First-principles data

formula & system & functional & remark & ¹⁷O quadrupole coupling constant (C_Q) [MHz] \\
\hline
InGaZnO4 quenched into the amorphous state at 270 K ps⁻¹ & O atom (bonded to 1 In, 1 Ga and 2 Zn; 2.98 Å from the defect) at an O vacancy holding two H (charge +2; as one H on metal and a hydroxyl; the missing O was bonded to 2 Ga and 1 Zn; nearest metals Ga at 1.8 Å, Zn at 1.9 Å, Ga at 2.4 Å, In at 2.8 Å and Zn at 3.6 Å) & LAK on r2SCAN geometries & such values missed their lab check; a learned potential made the glass; includes a lasting rearrangement of the glass & -3.29 \\